Computed values

La4CuO7 (#12) | MS0 (remark: doubtful: it includes the strain energy of another functional's geometry) | formation energy: -3.2 eV per atom
BiSF (#156) | r2SCAN+D3(BJ) | formation energy: -1.4 eV per atom